DFT results

Y2Pt3PdGa2 [P3m1], neutral Ga interstitial, 32-atom cell, from the pure elements by PBEsol => formation energy E_f -0.10 eV
Na3Ca3AlP4 [P63mc], neutral P interstitial, 44-atom cell, from the pure elements by r2SCAN => formation energy E_f 1.18 eV
Hf6PtIn2 [P-62m], neutral B_i center, 27-atom simulation cell, with respect to the elemental phases by r2SCAN+D3(BJ)-ATM+SOC (remark: doubtful: it includes the strain energy of another functional's geometry) => formation energy E_f 0.20 eV
Y4GeBi2Te [P2/m], neutral Bi-on-Te antisite, 32-atom cell, from the pure elements by PET-OMAD-S (machine-learned potential) => formation energy E_f 1.33 eV
Rb2Te5 [C2/m], neutral Rb interstitial, 28-atom cell, Rb-rich by PET-OMAD-S (machine-learned potential) => formation energy E_f 0.07 eV
BaAg2Al2 [I4/mmm], neutral V_Ba center, 25-atom simulation cell, with respect to the elemental phases by MACE-MPA-0 (machine-learned potential) => formation energy E_f 2.75 eV
NbWMo6 [P4/mmm], neutral V_W center, 32-atom simulation cell, with respect to the elemental phases by HSE06 (remark: doubtful: it includes the strain energy of another functional's geometry) => formation energy E_f 4.41 eV
LaRhAl4Si2 [P4/mmm], neutral C_i center, 32-atom simulation cell, with respect to the elemental phases by optB88-vdW (remark: doubtful: it includes the strain energy of another functional's geometry) => formation energy E_f 2.02 eV
Ti3PtC2 [P63/mmc], neutral V_Ti center (3-fold site), 48-atom simulation cell, with respect to the elemental phases by PET-MAD-S 1.6 (machine-learned potential) => formation energy E_f 4.78 eV
SrMg5Bi4 [P-3m1], neutral V_Mg center (6-fold site), 40-atom simulation cell, with respect to the elemental phases by r2SCAN+D3(BJ) (remark: doubtful: it includes the strain energy of another functional's geometry) => formation energy E_f 1.64 eV
Ca2Ni2Zn [Immm], neutral Ca_Zn center, 40-atom simulation cell, with respect to the elemental phases by vdW-DF2 (remark: doubtful: it includes the strain energy of another functional's geometry) => formation energy E_f 1.78 eV
In2GaAl3Sb6 [Pm], neutral Ga_In center (site 1 of 2), 24-atom simulation cell, with respect to the elemental phases by SevenNet-l3i5 (machine-learned potential) => formation energy E_f -0.02 eV
Cu2ZnSiSe3Te [Cm], neutral V_Se center (site 1 of 2), 32-atom simulation cell, with respect to the elemental phases by r2SCAN+D3(BJ)-ATM => formation energy E_f 2.99 eV
Sc3PtC [Imma], neutral Sc vacancy (13-fold site), 30-atom cell, from the pure elements by r2SCAN (remark: doubtful: a label or description may not fit the structure that was computed) => formation energy E_f 3.64 eV
Ir4Rh5 [I4/mmm], neutral O_i center, Rh-rich case, periodic cell with 27 atoms by MACE-MPA-0 (machine-learned potential) => formation energy E_f 2.53 eV
BeHg3Zn2Te6 [Cm], neutral V_Zn center (site 2 of 2), 36-atom simulation cell, with respect to the elemental phases by r2SCAN+D3(BJ) => formation energy E_f 1.99 eV
TaWMo2Se8 [Cm], neutral Mo interstitial, 24-atom cell, from the pure elements by optB88-vdW (remark: doubtful: it includes the strain energy of another functional's geometry) => formation energy E_f 1.90 eV
Zr2TaSnSe8, neutral V_Se center (site 4 of 8) in a sheet, 36-atom simulation cell, with respect to the elemental phases by HSE06 (remark: doubtful: it includes the strain energy of another functional's geometry) => formation energy E_f 2.08 eV
ordered In0.25Ga0.75Se0.75S0.25, neutral V_S center in a sheet, 48-atom simulation cell, with respect to the elemental phases by HSE06 => formation energy E_f 3.39 eV
LaMnSbO6 [P312], neutral Sb interstitial, 27-atom cell, from the pure elements by HSE06 (remark: doubtful: it includes the strain energy of another functional's geometry) => formation energy E_f 2.34 eV
Sr2FeAs2O6 [C2/m], neutral V_O center (3-fold site), 33-atom simulation cell, with respect to the elemental phases by r2SCAN => formation energy E_f 3.68 eV
LaZrGe [I4/mmm], neutral V_Ge center, 30-atom simulation cell, with respect to the elemental phases by PET-OMAD-S (machine-learned potential) => formation energy E_f 3.01 eV
KAgZrF6 [P312], neutral Ag_i center, 27-atom simulation cell, with respect to the elemental phases by r2SCAN => formation energy E_f 2.09 eV
BaSr2Zn [C2/m], neutral Ba vacancy, 32-atom cell, from the pure elements by HSE06 (remark: doubtful: it includes the strain energy of another functional's geometry) => formation energy E_f 1.59 eV
TiW7 [Im-3m], neutral W vacancy (next to 8 W), 32-atom cell, W-rich by r2SCAN-L (remark: doubtful: it includes the strain energy of another functional's geometry) => formation energy E_f 4.28 eV
ordered Sc0.625In0.375N [Cmmm], neutral Sc_In center (site 3 of 3), 32-atom simulation cell, with respect to the elemental phases by HSE06 (remark: doubtful: it includes the strain energy of another functional's geometry) => formation energy E_f -4.86 eV
In6N5As [P3m1], neutral N vacancy (site 3 of 5), 36-atom cell, from the pure elements by PET-OMat-S (machine-learned potential) => formation energy E_f 1.17 eV
WMoGeSi3 [P4/mmm], neutral Ge-on-Mo antisite, 48-atom cell, from the pure elements by PET-OMat-S (machine-learned potential) => formation energy E_f 4.75 eV
In3Ga3AlSb7 [P1], neutral In interstitial, 28-atom cell, from the pure elements by MS-PBEl (remark: doubtful: it includes the strain energy of another functional's geometry) => formation energy E_f 1.59 eV
Hf2Co12Si7 [P-6], neutral V_Co center (11-fold site), 42-atom simulation cell, with respect to the elemental phases by optPBE-vdW (remark: doubtful: it includes the strain energy of another functional's geometry) => formation energy E_f 1.11 eV
Ru5Rh4Pt [Pm], neutral Ru_Rh center (next to 2 Pt, 4 Rh and 6 Ru), 40-atom simulation cell, with respect to the elemental phases by PET-OMAD-S (machine-learned potential) => formation energy E_f -0.01 eV
ordered Cd0.5Hg0.25Zn0.25S [P1], neutral V_S center (next to 1 Cd, 2 Hg and 1 Zn), 32-atom simulation cell, with respect to the elemental phases by PBEsol => formation energy E_f 1.86 eV